Computed values

We ran rev-vdW-DF2//r2SCAN+rVV10 on RuCp2 adsorbed on aminated monoclinic HfO2(001), with 3.8 bridging NH2 and 3.8 bridging OH per nm² (undissociated, 0.95 molecules/nm²) (remark: not checked against measurements; the surface is metastable, as it has a lower form) and found that its adsorption energy E_ads (negative = exothermic) is -0.53 eV. We ran RPBE-D3//r2SCAN+rVV10 on BCl3 on pristine cubic (bixbyite) In2O3(111) (undissociated, 0.56 molecules/nm²) (remark: not checked against measurements; at best metastable, as a reacted form is lower in r2SCAN+rVV10) and found that its adsorption energy E_ads (negative = exothermic) is -1.91 eV. When a Si dangling bond back-bonded to three C atoms near the interface of SiO2 on the polar (0001) and (000-1) faces of 4H-SiC (0.8 Å into the 4H-SiC from interface 1, the Si face, (0001), of 4H-SiC against SiO2, total charge 0, reaction: Si• + HF → Si-F + H) is calculated with HISS + transition-state theory with a kT/h prefactor (remark: one path at one site in one model; the released atom ends up bonded, not free; more than one step, with one saddle converged; not checked against measurements), the log10(k_forward [s⁻¹]), ZPE included, at 125 °C is -2.0, the log10(k_forward [s⁻¹]), ZPE included, at 400 °C is 4.3, the log10 kr (s⁻¹, ZPE-corrected, T = 125 °C) is -27.0 and the log10 kr (s⁻¹, ZPE-corrected, T = 400 °C) is -10.5. When wurtzite-structure AlN containing 12.5 at.% magnesium and 12.5 at.% hafnium relative to total cations (zero stress, one Al36Mg6Hf6N48 special quasirandom structure (SQS), single-domain) is calculated with GGA-PBEsol (remark: not checked against measurements), the elastic tensor component C11 is 312 GPa, the elastic tensor component C12 is 140 GPa, the elastic tensor component C13 is 120 GPa, the elastic tensor component C33 is 222 GPa and the elastic tensor component C44 is 98 GPa. When NH3 on ethylbenzene-modified Ru(0001) (1.3 ethylbenzene molecules nm⁻²) (1.59 nm² cell, PhEt: ethylbenzene) is calculated with RPBE//rev-vdW-DF2 (remark: the same calculation in rev-vdW-DF2 missed its lab check on clean surfaces), the E_ads (negative if bound) is -0.43 eV. We ran CCSD(T)//PBE0-D3(BJ) on the gas-phase reaction GaMe2(NHtBu) → GaMe2(NH2) + Me2C=CH2 (remark: not checked against measurements) and found that its enthalpy of reaction at 298 K is 61.3 kJ/mol. We ran r2SCAN+rVV10//rev-vdW-DF2 on CHC adlayer on the Mo(111) surface (lateral cell area: 1.2 nm²) (remark: the surface itself rearranges) and found that its mean formation energy per adsorbate at 13.3 per nm², against CH4(g) and H2(g) is 3.19 eV. When a Cl atom (in Cl3Si; bonded to Si; one of 3 alike) of reacted SiCl4 (split into Cl3H2NSi (with NH2 from the slab, with no bond to the surface) and Cl (on Al)) on AlN(0001), with NH2 on three in four of the top Al atoms and NH3 on the rest (coverage 1.00 per nm²) is calculated with r2SCAN ΔSCF on r2SCAN+rVV10 geometries (remark: its lab check passed, but had no case like this; the slab has an unscreened polarization field; the slab's own field lowers the top's lines by roughly 0.55 eV against the substrate's; other products may be lower), the Cl 2p3/2 core-electron binding energy (CEBE) from the adsorbate-free substrate's vacuum level on a scale anchored to one measured line is 204.71 eV. We ran LC-ωPBE-D3(BJ)/SMD//B3LYP-D4 with no outer waters on the aqueous conversion of [In(C3H2O4)(OH)(H2O)3] (octahedral, singlet, ligand bound by 2 carboxyl O) to [In(C3H2O4)(OH)(H2O)4] (octahedral, singlet, ligand bound by 1 carboxyl O) (balanced by liquid water; ligand, in any protonation state: malonate) (remark: not checked against measurements) and found that its standard Gibbs energy change (ΔG°, 25 °C) is 35.0 kJ/mol. We ran LAK on Zr5Sn3B in P63/mcm (r2SCAN structure) and found that its ballistic conductance per unit area across the (0001) plane is 0.463 ×10¹⁵ S/m², its ballistic conductance per unit area across the (10-10) plane is 0.182 ×10¹⁵ S/m², its ballistic conductance per unit area across the (11-20) plane is 0.187 ×10¹⁵ S/m² and its ballistic conductance per unit area across the (10-11) plane is 0.399 ×10¹⁵ S/m². We ran r2SCAN+rVV10 on the ligand transfer F* + TiCl4 → Cl* + TiFCl3, which hands Cl to a top Al atom (originally bonded to 2 O and 2 F) on amorphous Al2O3 with 7.2 F/nm² (A = 1.11 nm² per surface cell) (remark: one patch of a glass that a learned potential made; the surface is metastable, as it has a lower form) and found that its zero-point correction to the activation barrier from the adsorbed state is -0.04 eV, its difference in zero-point vibrational energy between the transition state and the separated reactants is 0.01 eV, its ΔZPE_ads (before reaction) is 0.05 eV and its ΔZPE of reaction (separated reactants → separated products) is -0.01 eV. We ran TASK on r2SCAN+rVV10 geometries on 2H-WS2 (P63/mmc) with Br on 2.08% of the S sites (7.7×10²⁰ cm⁻³) (bulk layered crystal, periodic array of neutral dopants, at the undoped r2SCAN+rVV10 lattice, no spin-orbit coupling) (remark: not checked against measurements; its carriers are neither clearly free nor bound; the conduction band edge is ill-defined) and found that its change in energy on doping of the lowest component of the split majority-spin conduction band edge is -0.309 eV, its majority-spin spectral weight of the lowest CBM sublevel is 22 %, its doping-induced conduction band edge shift ΔEc for the second split level from the bottom (majority spin) is -0.085 eV, its spectral weight of the second-lowest level into which the conduction band edge splits (majority spin) is 38 %, its shift on doping of the third-lowest level into which the conduction band edge splits (majority spin) is -0.007 eV and its spectral weight of the third-lowest level into which the conduction band edge splits (majority spin) is 22 %. When an isolated system of one neutral sodium atom and one neutral platinum atom (lowest electronic state found, relative to the separated-atom limit) is calculated with scalar-relativistic MP2 (remark: not checked against measurements), the pair potential V(r) at r = 0.5 Å is 1274.4 eV, the pair potential V(r) at r = 0.6 Å is 703.8 eV and the pair potential V(r) at r = 0.7 Å is 413.0 eV. We ran r²SCAN on hydrogen interstitial defect in amorphous In-Ga-Zn oxide of metal composition In:Ga:Zn = 1:2:1 (defect charge -1, hydroxyl bridging Ga and Zn via its O, with bonds of 1.85 and 1.95 Å respectively, H to next O 1.52 Å) (remark: a learned potential made the glass; this method's wavenumbers just missed their lab check) and found that its O-H stretching frequency in the harmonic approximation is 2835 cm⁻¹, its d(O–H) is 1.008 Å and its Bader charge on H is 0.63 e. When Pd/1T-PtSe2 monolayer with one upper-face Se monovacancy (one Pd atom, no substrate) (binding site reached from above, in-plane periodic sheet, 47 atoms per cell excluding the adatom) is calculated with r2SCAN+rVV10, the HOMO energy relative to the vacuum level on the atom's side is -5.87 eV and the absolute LUMO level on the vacuum scale, atom side is -4.26 eV. We ran transition-state theory on HSE06-D3(BJ)//r2SCAN+rVV10 on the reaction N-H* + Ru(tmm)(CO)3 → N-Ru(CO)3(tmm·H)* (Ru(tmm)(CO)3 = tricarbonyl(trimethylenemethane)ruthenium) at a full inhibitor layer of CF3COOH (bound by CF3COOH + NH2* → C2O2F3* + NH3; 3.4 per nm²) on a-Si3N4 slab terminated by NH2 (4.3 nm⁻²) and NH (4.3 nm⁻²) (at a gas pressure of 10 Pa, in a 1.16 nm² simulation cell) (remark: not checked against measurements; from a constrained structure, not a true saddle; its edge-sharing tetrahedra may be unusually reactive; one patch of a glass that a learned potential made; the product can fall back, so it assumes a further step that takes 1 s; the slab has a lower form; the true top may be higher; with estimated vibrations) and found that its log10 of the net rate per site in s⁻¹ at 150 °C, ignoring competing reactions is -25.7, its log10 of the net rate per site in s⁻¹ at 250 °C, ignoring competing reactions is -23.4 and its log10 of the net rate per site in s⁻¹ at 350 °C, ignoring competing reactions is -21.8. When rutile TiO2–SnO2 with (101) superlattice ordering ((m, n) = (2, 1) cation layers, stress σ = 0, space group P21/c) is calculated with DFT-LDA (remark: not checked against measurements; the rutile cell can't hold a distortion that may lower it), the theoretical energy band gap is 2.1 eV. When the reaction BuNH2 → C4H10N* + H* (by C-H scission; BuNH2 = butylamine) on pristine Cu(111) (at a gas pressure of 10 Pa, in a 0.88 nm² simulation cell) is calculated with transition-state theory on optB88-vdW//r2SCAN+rVV10 (remark: r2SCAN+rVV10 missed its lab check on sticking probabilities; the product is barely a minimum), the log10 of the reverse rate constant in s⁻¹ at 250 °C is 12.5. We ran transition-state theory on optB88-vdW//r2SCAN+rVV10 on the reaction Hf(OtBu)4 → C16H35HfO4* + H* (by C-H scission; Hf(OtBu)4 = tetrakis(tert-butoxo)hafnium) at a full inhibitor layer of acetic acid (bound by AcOH → C2H3O2* + ½ H2; 7.4 per nm²), less one molecule per cell, on pristine W(110) (at a gas pressure of 10 Pa, in a 1.48 nm² simulation cell) (remark: not checked against measurements; a higher saddle may lie on the way; with estimated vibrations) and found that its Arrhenius activation energy of the surface reaction starting from the adsorbed state at 250 °C is 3.13 eV, its log10(k/s⁻¹) from the adsorbed state at 250 °C is -20.4, its log10 of the reverse rate constant in s⁻¹ at 250 °C is 12.9 and its log10 of the reaction probability per impingement at T = 250 °C is -33.9. When the gas-phase reaction Li(C5Me5) → Li + C5Me5 is calculated with ωB97M-V//PBE0-D3(BJ) (remark: not checked against measurements), the ΔH_diss(298 K) of the bond is 311.0 kJ/mol, the ΔrG (298 K, 1 bar) is 264 kJ/mol, the ΔrG (500 K, 1 bar) is 233 kJ/mol and the ΔrG (700 K, 1 bar) is 203 kJ/mol. We ran B2GP-PLYP-D3(BJ)//ωB97X-D3(BJ) on the formation of the TiCl⁺/NH2⁻ ion pair in electron collisions with free TiCl(NH2) molecules (remark: not checked against measurements) and found that its thermodynamic energy threshold E_thr at 0 K is 10.37 eV. When As in place of one Rh atom 2.2 Å below the Rh(111) surface is calculated with BEEF-vdW on rescaled rev-vdW-DF2 geometries (remark: the same calculation in rev-vdW-DF2 missed its lab check on pure metals), the formation energy of substitutional As at the Rh site relative to AsH3(g) − 3/2 H2(g) and Rh(s) is -0.95 eV and the segregation energy E_seg with respect to the same type of site at a depth of 4.3 Å (negative if this site is favoured) is -0.19 eV. We ran ωB97M-V/SMD//B3LYP-D4 on the aqueous cleavage of the Ti-N bond of Ti(OOH)(OH)2-NHTi(OH)3 (a cluster model of titanium nitride in peroxide) by F⁻ (3 extra explicit H2O, [etchant] = 1 M, incoming ligand coordinates to the metal first) (remark: this method missed its lab check; the metal has fewer neighbors than in many solids, so may react far more easily than its film; the metal may hold too few waters; ωB97M-V's barriers on metals are below measured ones; forms with a further bridge, which can be much lower, were left out) and found that its Gibbs energy of activation at 25 °C taken as the largest increase from the reactants or any preceding minimum is 33.1 kJ/mol and its decadic logarithm of the Eyring–Polanyi rate per bond in s⁻¹ at 25 °C with etchant at 1 mol dm⁻³ is 7.0. We ran scalar-relativistic ωB97M-V on an isolated pair of neutral S and Ti atoms (lowest electronic state found, relative to the separate atoms) (remark: not checked against measurements) and found that its pair potential V(r) at r = 1 Å is 70.31 eV, its pair potential V(r) at r = 1.1 Å is 44.45 eV, its pair potential V(r) at r = 1.2 Å is 28.58 eV, its pair potential V(r) at r = 1.3 Å is 17.34 eV, its pair potential V(r) at r = 1.4 Å is 9.400 eV and its pair potential V(r) at r = 1.5 Å is 4.097 eV. We ran RPA+rSE@PBEsol//r2SCAN+rVV10 on CF2 on Si(100)(2×1) with a single OH and a single H on each dimer, the OH groups aligned on one side of the row (undissociated, 0.85 molecules/nm²) (remark: not checked against measurements; at best metastable, as a reacted form is lower in r2SCAN+rVV10) and found that its adsorption energy E_ads (negative = exothermic) is -0.38 eV. We ran transition-state theory on r2SCAN+rVV10 on the reaction Hthd → C11H19O2* + H* (by C-H scission, with the H going to the surface's N; Hthd = 2,2,6,6-tetramethyl-3,5-heptanedione (enol)) on bare TiN(100) surface (at a gas pressure of 10 Pa, in a 1.78 nm² simulation cell) (remark: this method missed its lab check on sticking probabilities; the product can fall back, so it assumes a further step that takes 1 s; with estimated vibrations) and found that its log10 of the net rate per site in s⁻¹ at 150 °C, ignoring competing reactions is -22.8, its log10 of the net rate per site in s⁻¹ at 250 °C, ignoring competing reactions is -18.1, its log10 of the net rate per site in s⁻¹ at 350 °C, ignoring competing reactions is -15.0 and its log10 of the net rate per site in s⁻¹ at 450 °C, ignoring competing reactions is -12.8. We ran r²SCAN on an O atom (bonded to 1 In and 3 Ga; to 3 Ga without the defect; 4.00 Å from the defect) at interstitial H (charge -1; as H on metal; nearest metals In at 1.7 Å, Ga at 2.3 Å, In at 3.0 Å, Ga at 3.2 Å and Ga at 3.2 Å) in non-crystalline In-Ga oxide of metal composition In:Ga = 3:1 (remark: not checked against measurements; a learned potential made the glass; the structure isn't a minimum in HSE06; usually not the lowest form at this charge; includes a lasting rearrangement of the glass; without the cell's charged background, about 0.2 eV higher per unit of positive charge; with the core hole its sign may differ) and found that its O 1s XPS binding energy shift (initial-state approximation) referenced to the mean of all O sites in the defect-free film is 0.34 eV and its initial-state chemical shift of the O 1s XPS binding energy from the same atom's defect-free value is 0.30 eV. We ran HSE on a Cd–vacancy defect pair (CdGa–VN) in wurtzite GaN (M_tot = 0 μ_B at q = +2, M_tot = 1 μ_B at q = +1) (remark: one charge is never the lowest (negative U); such barriers missed their lab check, and real ones can be far lower) and found that its classical thermal barrier for electron capture from the 1D configuration-coordinate model, starting charge state +2 is 0.70 eV, its Marcus barrier for electron capture in charge state +2 is 0.82 eV, its classical hole capture barrier at charge +1 from the configuration coordinate diagram is 0.01 eV and its non-radiative hole-capture barrier by Marcus theory, starting from charge state +1 is 0.01 eV. We ran scalar-relativistic r2SCAN on an isolated pair of neutral Fe and Ge atoms (lowest electronic state found, positive if the Ge end is positive) and found that its permanent dipole moment (PDM) at R = 0.25 Å is -1.16 D, its permanent dipole moment (PDM) at R = 0.3 Å is -0.26 D, its permanent dipole moment (PDM) at R = 0.35 Å is 1.62 D, its permanent dipole moment (PDM) at R = 0.4 Å is -0.44 D, its permanent dipole moment (PDM) at R = 0.45 Å is -0.39 D and its permanent dipole moment (PDM) at R = 0.5 Å is -0.18 D. When CaSnZn in P63mc, No. 186 (r²SCAN geometry) is calculated with LAK + Boltzmann transport with a constant mean free path (remark: not checked against measurements), the relative resistivity change in a transverse magnetic field (orbital effect, averaged over three axes, B times mean free path of 100 T nm) is 2.1 %, the relative resistivity change in a transverse magnetic field (orbital effect, averaged over three axes, B times mean free path of 1000 T nm) is 120 %, the orbital contribution to the longitudinal magnetoresistance at Bλ = 100 T nm, averaged over x, y and z is 0.27 % and the orbital contribution to the longitudinal magnetoresistance at Bλ = 1000 T nm, averaged over x, y and z is 6.1 %. We ran ωB97M-V//r2SCAN+rVV10 on the reaction O-AlMe2* + H → O-AlMe(CH2)* + H2 (hydrogen abstraction by a radical; following O-H* + AlMe3 → O-AlMe2* + CH4; the grafted Al is bonded to one O and one OH of the surface) on α-cristobalite SiO2(101) surface with a single-silanol density of 4.9 nm⁻² (lateral cell area of 1.63 nm²) (remark: not checked against measurements) and found that its activation barrier from the adsorbed state is 0.33 eV, its apparent activation energy (TS relative to the separated reactants) is 0.40 eV, its backward barrier from the adsorbed products is 0.60 eV and its effective energy barrier including the desorption step (largest climb from any state to any later state) is 0.40 eV. We ran RPBE//rev-vdW-DF2 on the reaction NH* → H* + N* on Si-terminated ZrSi2(021) (axes c < a < b) and found that its reaction barrier measured from the adsorbed reactant is 1.43 eV.